Computed values

r2SCAN+rVV10 gives the reaction WCl4* → WCl3* + Cl* (further dissociation; following WCl5 → WCl4* + Cl*; the grafted W is bonded to four Co of the surface) on bare Co(0001) (0.84 nm² cell) (remark: not checked against measurements) a reaction energy ΔE of -0.10 eV and an E<sub>rxn</sub> to the product, at the best site located of -0.21 eV.
RPBE//r2SCAN+rVV10 gives the etch step *InF2 + HF(g) → *InF2-F + H (on 1 As), where F is shared with Ga (HF splitting its H-F bond; once the site has reacted with 2 HF) on clean In<sub>0.5</sub>Ga<sub>0.5</sub>As(110) slab (1.46 nm² cell) (remark: not checked against measurements; the alloy is an ordered stand-in) an energy change from the separated reactants to the product of -0.25 eV.
optB88-vdW//rev-vdW-DF2 gives Ru(CO)<sub>4</sub>* dissociation into Ru(CO)<sub>3</sub>* and CO* on the Al/Ru-terminated RuAl(110) surface (remark: this method puts whole depositions too far uphill; a bond is so stretched that an adsorbate may be little more than its pieces; a ligand is bound by another atom than usual) a ΔE<sub>rxn</sub> (species adsorbed separately) of 0.10 eV.
optB88-vdW//rev-vdW-DF2 predicts that the loss of one H atom from adsorbed CH<sub>2</sub>C(O)CHC(CH<sub>2</sub>)O to the Ir(100) surface, leaving CH<sub>2</sub>C(O)CHC(CH)O* and H* (remark: not checked against measurements) has a ΔE<sub>rxn</sub> (species adsorbed separately) of 0.02 eV.
optB88-vdW//rev-vdW-DF2 gives the reaction Ni(CH2CHCH2)(Cp)* → Ni(CH2CHCH)(Cp)* + H* on Ni/Si-terminated NiSi(010) (axes b < a < c) (remark: this method puts whole depositions too far uphill; an adsorbate's ring lies on the surface, and has nearly left its metal) a ΔE<sub>rxn</sub> (species adsorbed separately) of -0.57 eV.
PBE0-D3(BJ) on r2SCAN+rVV10 geometries predicts that the reaction Te-O + HF → Te-F + H-O of one molecule with one Te-O bond in TeO<sub>2</sub> glass (at one 1.91 Å bond picked as typical, with the attacked Te bonded to 3 O, and the leaving O to 2 Te at an angle of 131° to the bond) (remark: the same calculation in r2SCAN+rVV10 missed its lab check on reaction energies; a learned potential made the glass; the molecule splits at another bond first; the attacked bond doesn't fully break) has a product-state energy with the free molecule plus empty glass as the zero of energy (negative = more stable) of -0.22 eV.
PBE0-D3(BJ) on r2SCAN+rVV10 geometries gives the reaction Si-C + HBr → Si-Br + H-C of one molecule with one Si-C bond in amorphous SiOCN with 11% H (modelled as Si40O40N18C10H14) (at one 1.88 Å bond picked as typical, with the attacked Si bonded to 2 O, 1 N and 1 C, and the leaving C to 2 H and 2 Si at angles of 106°, 106° and 129° to the bond) (remark: the same calculation in r2SCAN+rVV10 missed its lab check on reaction energies; the glass is a bond-switching model) a product-state energy with the free molecule plus empty glass as the zero of energy (negative = more stable) of 0.78 eV.
r2SCAN+rVV10//rev-vdW-DF2 predicts that the elementary step H<sub>2</sub>O* → OH* + H* on the Rh(111) surface precovered by 2.5 Me-amd nm⁻² (1.57 nm² cell, Me-amd: N,N'-dimethylacetamidinate) (remark: not checked against measurements; the slab's lower magnetic state isn't used) has a ΔE<sub>rxn</sub> (species adsorbed separately) of -0.17 eV.